Q: What does RPBE give for the Mo(110)–Ir(111) contact (bcc Mo, fcc Ir) (stacking from bottom to top, 11:12 coincidence cell, strain ≤ 1.8%, close-packed rows rotated by 13° from one crystal to the next) (remark: the same calculation in r2SCAN missed its lab check; an idealized interface)?
A: The interfacial work of adhesion, Ir overlayer on Mo is 4.39 J/m².

Q: What does r2SCAN meta-GGA give for the bcc Mo(110) / 3 atomic planes of N-terminated rock-salt TiN(111) / hcp Ru(0001) junction (listed from the bottom up, matched at 14:12:15 surface cells, strained by up to 3.8%, each crystal's close-packed rows turned from the last one's by 0° then 19°) (remark: this method missed its lab check; an idealized interface)?
A: The W_adh between the lower Mo slab and TiN is 5.44 J/m² and the interface work of adhesion, TiN/top Ru is 2.71 J/m².

Q: What does DFT (PBEsol) give for the coincidence interface of NiAl(110) with N-terminated wurtzite AlN(000-1) (8:11 supercell match, relative rotation 12.4°, with the strain (3.7% and -2.7%) applied to AlN) (remark: the same calculation in r2SCAN missed its lab check; an idealized interface; the partner is strained, as a thick film wouldn't be; a lower structure may exist; depends a little on the partner's thickness)?
A: The thermodynamic work of adhesion is 3.69 J/m².

Task: estimate the r2SCAN meta-GGA result for the hcp Ru(0001) / 6 atomic planes of Ta-terminated anti-CdI2-type Ta2N(0001) / hcp Ru(0001) junction (stack listed bottom to top, 9:7:9 surface unit cells, maximum strain 0.2%, twist between close-packed rows of successive crystals 19° then 19°) (remark: this method missed its lab check; an idealized interface).
Answer: interface work of adhesion, Ta₂N/top Ru 5.54 J/m²

Task: estimate the RPBE result for the coincidence interface of Ru(0001) with O-terminated α-quartz SiO2(0001) (13:4 supercell match, relative rotation 13.9°, with the strain (-0.9% and -0.9%) applied to SiO₂) (remark: the same calculation in r2SCAN missed its lab check; an idealized interface; the bare oxygen-rich face may have a lower form).
Answer: thermodynamic work of adhesion 3.34 J/m²

Q: What does r2SCAN meta-GGA give for the hcp Ru(0001) / D019 Al3Y(0001) junction (stacking from bottom to top, 16:3 coincidence cell, strain ≤ 0.4%, close-packed rows rotated by 30° from one crystal to the next) (remark: this method missed its lab check; an idealized interface)?
A: The work of adhesion between bottom Ru and top Al₃Y is 3.72 J/m².

Task: estimate the DFT (PBEsol) result for the Ta-terminated rock-salt TaN(111) / CsCl-type RuAl(110) junction (stacking from bottom to top, 12:8 coincidence cell, strain ≤ 2.2%, close-packed rows rotated by 8° from one crystal to the next) (remark: the same calculation in r2SCAN missed its lab check; an idealized interface).
Answer: interfacial work of adhesion between the TaN underlayer and the RuAl overlayer 5.30 J/m²

Task: estimate the DFT (PBEsol) result for the metal stack of fcc Rh(111), 2 atomic planes of hexagonal close-packed Ti(0001), and fcc Rh(111) (stacking sequence from the bottom, 16:13:16 surface-cell match, coherency strain at most 1%, relative azimuthal rotation of close-packed rows between neighbours 14° then 14°, twin relationship between the leads) (remark: the same calculation in r2SCAN missed its lab check; an idealized interface; a lower structure may exist).
Answer: Wad of the Ti/upper Rh interface 5.58 J/m²

Task: estimate the r2SCAN meta-GGA result for the fcc-Cu(111)/bcc-Mo(110)/fcc-Cu(111) double interface enclosing 2 atomic planes of Mo (stacking sequence from the bottom, 10:8:10 surface-cell match, coherency strain at most 1.1%, relative azimuthal rotation of close-packed rows between neighbours 6° then 6°, twin relationship between the leads) (remark: this method missed its lab check; an idealized interface).
Answer: Wad of the Mo/upper Cu interface 3.48 J/m²

Task: estimate the DFT (PBEsol) result for the hcp-Ti(0001)/bcc-Mo(110) interface (listed bottom to top, 14:15 surface-cell match, strain ≤ 0.7%, close-packed rows parallel) (remark: the same calculation in r2SCAN missed its lab check; an idealized interface).
Answer: interfacial work of adhesion, Mo overlayer on Ti 5.24 J/m²

Q: What does RPBE give for the Al-terminated θ-CuAl2(110) / Si-terminated fluorite NiSi2(111) junction (listed from the bottom up, matched at 4:7 surface cells, strained by up to 2.5%, each crystal's close-packed rows turned from the last one's by 9°) (remark: the same calculation in r2SCAN missed its lab check; an idealized interface; a lower structure may exist)?
A: The interfacial work of adhesion between the CuAl₂ underlayer and the NiSi₂ overlayer is 1.22 J/m².

Q: What does rev-vdW-DF2 give for Cu(111) under a methylated silica monolayer that faces it with 2 methyl groups and 2 hydroxyl groups per Si8O12 cell (model of a low-dielectric-constant material) (remark: not checked against measurements; an idealized interface)?
A: The thermodynamic work of adhesion is 0.163 J/m².

Q: What does r2SCAN meta-GGA give for the L12 Al3Sc(111) / 6 atomic planes of rock-salt TiN(001) / L12 Al3Sc(111) junction (bottom electrode first and aligned with the top one, 3:10:3 matched surface cells, up to 2.3% strain, close-packed rows parallel) (remark: this method missed its lab check; an idealized interface)?
A: The Wad (TiN/upper Al₃Sc) is 1.25 J/m².

Q: What does RPBE give for the Al/TaN/Al via interface, fcc Al(111) on both sides, with 7 atomic planes of N-terminated rock-salt TaN(111) (lowest layer named first, shared in-plane supercell holding 16:13:16 surface cells, peak strain 0.5%, angle between close-packed rows across the lower interface 14°, across the upper 14°, metal on both sides oriented alike) (remark: the same calculation in r2SCAN missed its lab check; an idealized interface)?
A: The interface work of adhesion, TaN/top Al is 0.95 J/m².

Q: What does DFT (PBEsol) give for the Nb(110)–Cu(111) contact (bcc Nb, fcc Cu) (stacking from bottom to top, 10:14 coincidence cell, strain ≤ 1.6%, close-packed rows rotated by 9° from one crystal to the next) (remark: the same calculation in r2SCAN missed its lab check; an idealized interface)?
A: The interfacial work of adhesion, Cu overlayer on Nb is 3.45 J/m².

Task: estimate the r2SCAN meta-GGA result for the fcc Cu(111) / 7 atomic planes of bcc W(110) / fcc Cu(111) junction (listed from the bottom up, matched at 9:7:9 surface cells, strained by up to 1.7%, each crystal's close-packed rows turned from the last one's by 7° then 7°, the two leads twinned) (remark: this method missed its lab check; an idealized interface).
Answer: Wad of the W/upper Cu interface 3.82 J/m²

Q: What does r2SCAN meta-GGA give for the hcp Ru(0001) / fcc Ir(111) junction (the lowest in energy of 3 small samples, listed from the bottom up, strained by up to 0.3%, close-packed rows parallel, with about 25% of the atoms exchanged at random between the two interfacial planes) (remark: this method missed its lab check; the mixing is imposed, and needn't be stable)?
A: The W_adh for Ru (bottom)/Ir (top), incl. unmixing energy is 5.61 J/m².

Task: estimate the r2SCAN meta-GGA result for the CsCl-type RuAl(110) / CsCl-type RhAl(110) junction (bottom-to-top order, ≤0.1% strain, close-packed directions aligned) (remark: this method missed its lab check; an idealized interface; it has moments that may be an artifact).
Answer: interfacial work of adhesion between the RuAl underlayer and the RhAl overlayer 4.75 J/m²

Q: What does RPBE give for the bcc Mo(110) / 7 atomic planes of Ta-terminated WC-type TaN(0001) / bcc Mo(110) junction (layers bottom-up, 15:14:15 surface cells, max. strain 0.9%, close-packed directions parallel) (remark: the same calculation in r2SCAN missed its lab check; an idealized interface)?
A: The interface work of adhesion, TaN/top Mo is 5.07 J/m².

Q: What does RPBE give for the junction of two (0001)-oriented hexagonal close-packed ruthenium crystals separated by 4 atomic planes of (001)-oriented TaC in the sodium chloride structure (stack listed bottom to top, 5:3:5 surface unit cells, maximum strain 2.5%, twist between close-packed rows of successive crystals 14° then 14°) (remark: the same calculation in r2SCAN missed its lab check; an idealized interface; a lower structure may exist)?
A: The interface work of adhesion, TaC/top Ru is 2.52 J/m².

Task: estimate the RPBE result for the Ru(0001) (A3)/Rh(111) (A1) heterojunction (bottom-to-top order, ≤0.3% strain, close-packed directions aligned) (remark: the same calculation in r2SCAN missed its lab check; an idealized interface).
Answer: interfacial work of adhesion, Rh overlayer on Ru 4.25 J/m²

Task: estimate the RPBE result for the CsCl-type RhAl(110) / NaCl-type TiN(111) (7 atomic planes, Ti-terminated) / CsCl-type RhAl(110) junction (stack listed bottom to top, 6:10:6 surface unit cells, maximum strain 1.7%, twist between close-packed rows of successive crystals 19° then 19°) (remark: the same calculation in r2SCAN missed its lab check; an idealized interface).
Answer: Wad (TiN/upper RhAl) 3.27 J/m²

Q: What does DFT (PBEsol) give for the hcp Ru(0001) / Ta-terminated CuAl2-type Ta2Si(110) junction (stacking from bottom to top, 13:4 coincidence cell, strain ≤ 1.8%, close-packed rows rotated by 15° from one crystal to the next) (remark: the same calculation in r2SCAN missed its lab check; an idealized interface; a lower structure may exist)?
A: The work of adhesion between bottom Ru and top Ta₂Si is 4.61 J/m².

Q: What does DFT (PBEsol) give for the hcp Ru(0001) / CsCl-type RuAl(110) junction (listed from the bottom up, matched at 10:5 surface cells, strained by up to 2.5%, close-packed rows parallel) (remark: the same calculation in r2SCAN missed its lab check; an idealized interface)?
A: The work of adhesion between bottom Ru and top RuAl is 4.91 J/m².

Q: What does r2SCAN meta-GGA give for the fcc Cu(001) / Ru-terminated CsCl-type RuAl(001) junction (listed from the bottom up, matched at 13:10 surface cells, strained by up to 1.7%, each crystal's close-packed rows turned from the last one's by 15°) (remark: this method missed its lab check; an idealized interface; a layer is distorted or partly rebuilt; a lower structure may exist)?
A: The work of adhesion between bottom Cu and top RuAl is 3.36 J/m².

Task: estimate the r2SCAN meta-GGA result for the coincidence interface of Si-terminated CoSi2(111) with Al-terminated α-Al2O3(0001) (7:4 supercell match, relative rotation 19.1°, with the strain (4.5% and 4.5%) applied to Al₂O₃) (remark: this method missed its lab check; an idealized interface; the partner is strained, as a thick film wouldn't be).
Answer: thermodynamic work of adhesion 0.72 J/m²

Task: estimate the DFT (PBEsol) result for the bcc Mo(110) / 3 atomic planes of N-terminated rock-salt TiN(111) / fcc Cu(111) junction (listed from the bottom up, matched at 10:9:12 surface cells, strained by up to 1.9%, each crystal's close-packed rows turned from the last one's by 0° then 29°) (remark: the same calculation in r2SCAN missed its lab check; an idealized interface).
Answer: W_adh between the lower Mo slab and TiN 8.47 J/m² and interface work of adhesion, TiN/top Cu 2.38 J/m²

Q: What does RPBE give for the fcc Rh(111) / 4 atomic planes of Mo2N (fcc metal with ordered N in half of its octahedral holes)(001) / fcc Rh(111) junction (stacking sequence from the bottom, 15:5:15 surface-cell match, coherency strain at most 2.5%, relative azimuthal rotation of close-packed rows between neighbours 4° then 4°, twin relationship between the leads) (remark: the same calculation in r2SCAN missed its lab check; an idealized interface)?
A: The interface work of adhesion, Mo₂N/top Rh is 2.77 J/m².

Task: estimate the r²SCAN+rVV10 result for Mo(110) under a methylated silica monolayer that faces it with 4 hydroxyl groups per Si8O12 cell (model of a low-dielectric-constant material) (remark: not checked against measurements; an idealized interface).
Answer: thermodynamic work of adhesion 0.417 J/m²

Q: What does RPBE give for the Al-terminated θ-CuAl2(110) / 2 atomic planes of rock-salt TiN(001) / Al-terminated θ-CuAl2(110) junction (stack listed bottom to top, 5:12:5 surface unit cells, maximum strain 2.8%, twist between close-packed rows of successive crystals 16° then 16°) (remark: the same calculation in r2SCAN missed its lab check; an idealized interface)?
A: The Wad (TiN/upper CuAl₂) is 0.68 J/m².

Task: estimate the DFT (PBEsol) result for the Ir2Si-terminated MnP-type IrSi(101) / 7 atomic planes of N-terminated rock-salt TiN(111) / Ir2Si-terminated MnP-type IrSi(101) junction (listed from the bottom up, matched at 4:14:4 surface cells, strained by up to 1.5%, each crystal's close-packed rows turned from the last one's by 9° then 9°, the two leads aligned) (remark: the same calculation in r2SCAN missed its lab check; an idealized interface).
Answer: work of adhesion (between the lower IrSi and the TiN) 2.42 J/m² and Wad (TiN/upper IrSi) 2.38 J/m²

Q: What does RPBE give for the bcc Mo(110) / 4 atomic planes of hcp Ti(0001) / fcc Cu(111) junction (stack listed bottom to top, 10:9:12 surface unit cells, maximum strain 1.9%, twist between close-packed rows of successive crystals 0° then 29°) (remark: the same calculation in r2SCAN missed its lab check; an idealized interface)?
A: The work of adhesion (between the lower Mo and the Ti) is 4.20 J/m² and the Wad of the Ti/upper Cu interface is 2.72 J/m².